Simulation summary

MnFe6Al5, thin film exposing the (010) face, around 12 Å thick, {110} surface in the parent cubic setting, substitutional Mg on the outermost Al sites; DFT-PBEsol; work function φ: 3.71 eV
trigonal AgAuPdSn (11-20) (P3m1), thickness t = 9.2 Å; HSE03; average DOS within approximately ±0.2 eV of the Fermi level: 0.304 states/eV per atom
β-RbCrCl3 (100) (C2/m), thickness t = 12.0 Å; PBEsol+DMFT (remark: not the ground state); highest long-lived on-site d-electron moment in the paramagnetic (PM) phase: 3.945 Bohr magnetons; max. d-shell μ_inst: 3.996 Bohr magnetons
VMo2 (I4/mmm), neutral H interstitial, 27-atom cell, Mo-rich; DFT-PBEsol; formation enthalpy: 0.04 eV